Within MACE-MPA-0 (machine-learned potential), AgCo3 (space group P-6m2, No. 187) is found to have an elastic constant C44 of 42.80 GPa, a Poisson's ratio (Hill average) of 0.320, a longitudinal speed of sound in a polycrystal of 5.077 km/s, a transverse speed of sound in a polycrystal of 2.613 km/s and an elastic Debye temperature of 371.9 K.
Within SevenNet-0 (machine-learned potential), Rh4IrNb5 (space group P4/mmm, No. 123) is found to have an elastic constant C44 of 58.12 GPa, a Poisson's ratio (Hill average) of 0.411, a longitudinal speed of sound in a polycrystal of 5.095 km/s, a transverse speed of sound in a polycrystal of 1.984 km/s and an elastic Debye temperature of 265.1 K.
Hf2MgC (space group R3m, No. 160) was studied in PET-MAD-S 1.6 (machine-learned potential), where its elastic constant C44 equals 28.96 GPa, its Poisson's ratio (Hill average) equals 0.249, its longitudinal speed of sound in a polycrystal equals 4.094 km/s, its transverse speed of sound in a polycrystal equals 2.367 km/s and its elastic Debye temperature equals 298.4 K.
V2CGe (space group R3m, No. 160) was studied in SevenNet-l3i5 (machine-learned potential), where its elastic constant C44 equals 38.96 GPa, its Poisson's ratio (Hill average) equals 0.361, its longitudinal speed of sound in a polycrystal equals 5.819 km/s, its transverse speed of sound in a polycrystal equals 2.713 km/s and its elastic Debye temperature equals 397.8 K.
Within PET-MAD-S 1.6 (machine-learned potential), Mg3La3Pt2Pd (space group P-62m) is found to have an elastic constant C44 of 32.22 GPa, a Poisson's ratio (Hill average) of 0.324, a longitudinal speed of sound in a polycrystal of 3.499 km/s, a transverse speed of sound in a polycrystal of 1.788 km/s and an elastic Debye temperature of 207.4 K.
ordered AgZnIn0.25Ga0.75 (space group P3m1, No. 156) was studied in PET-MAD-S 1.6 (machine-learned potential), where its elastic constant C44 equals 17.18 GPa, its highest zone-centre vibration of the computed cell equals 188.7 cm⁻¹, its Poisson's ratio (Hill average) equals 0.426, its longitudinal speed of sound in a polycrystal equals 3.255 km/s, its transverse speed of sound in a polycrystal equals 1.171 km/s and its elastic Debye temperature equals 154.4 K.
Within MACE-MPA-0 (machine-learned potential), Co3Ru5Ge2Si6 (space group P4mm, No. 99) is found to have an elastic constant C44 of 68.36 GPa and a Poisson's ratio (Hill average) of 0.357.
Within Stillinger-Weber (force field), Zn5CdSe4Te2 (space group P31m, No. 157) is found to have an elastic constant C44 of 29.18 GPa, a Poisson's ratio (Hill average) of 0.300, a longitudinal speed of sound in a polycrystal of 4.542 km/s, a transverse speed of sound in a polycrystal of 2.428 km/s and an elastic Debye temperature of 274.2 K.
MnB2TiO6 (space group R-3, No. 148) was studied in MACE-MPA-0 (machine-learned potential), where its elastic constant C44 equals 48.61 GPa and its Poisson's ratio (Hill average) equals 0.291.
Within MACE-MPA-0 (machine-learned potential), Hf3Se (space group I-4, No. 82) is found to have an elastic constant C44 of 50.20 GPa, a Poisson's ratio (Hill average) of 0.335, a longitudinal speed of sound in a polycrystal of 4.128 km/s, a transverse speed of sound in a polycrystal of 2.058 km/s and an elastic Debye temperature of 252.4 K.
Within PET-OMat-S (machine-learned potential), Al3NiPtRu (space group P4mm, No. 99) is found to have an elastic constant C44 of 96.41 GPa, a Poisson's ratio (Hill average) of 0.293, a longitudinal speed of sound in a polycrystal of 5.704 km/s, a transverse speed of sound in a polycrystal of 3.086 km/s and an elastic Debye temperature of 431.4 K.
Ti2Zr2CN3 (space group R3m, No. 160) was studied in PET-OMat-S (machine-learned potential), where its elastic constant C44 equals 156.8 GPa, its Poisson's ratio (Hill average) equals 0.252, its longitudinal speed of sound in a polycrystal equals 8.408 km/s, its transverse speed of sound in a polycrystal equals 4.845 km/s and its elastic Debye temperature equals 718.1 K.
SrIrCoO6 (space group P312) was studied in PET-OMat-S (machine-learned potential), where its elastic constant C44 equals 36.26 GPa, its Poisson's ratio (Hill average) equals 0.310, its longitudinal speed of sound in a polycrystal equals 4.994 km/s, its transverse speed of sound in a polycrystal equals 2.619 km/s and its elastic Debye temperature equals 366.4 K.
Within MACE-MPA-0 (machine-learned potential), Zn2PdY3 (space group P4/mmm, No. 123) is found to have an elastic constant C44 of 35.42 GPa, a Poisson's ratio (Hill average) of 0.286, a longitudinal speed of sound in a polycrystal of 4.142 km/s, a transverse speed of sound in a polycrystal of 2.269 km/s and an elastic Debye temperature of 266.8 K.
Mn3Si2 (space group R-3m, No. 166) was studied in PET-OMat-S (machine-learned potential), where its elastic constant C44 equals 67.07 GPa, its highest zone-centre vibration of the computed cell equals 426.3 cm⁻¹, its Poisson's ratio (Hill average) equals 0.259, its longitudinal speed of sound in a polycrystal equals 6.598 km/s, its transverse speed of sound in a polycrystal equals 3.762 km/s and its elastic Debye temperature equals 532.0 K.
Within PET-OMat-S (machine-learned potential), Ni4CoV4 (space group I4/mmm, No. 139) is found to have an elastic constant C44 of 92.02 GPa, a highest zone-centre vibration of the computed cell of 303.7 cm⁻¹, an energy of mixing from V4Co5 and V4Ni5 in the I4/mmm structure of 8.561 meV/atom, a Poisson's ratio (Hill average) of 0.364, a longitudinal speed of sound in a polycrystal of 5.975 km/s and a transverse speed of sound in a polycrystal of 2.760 km/s.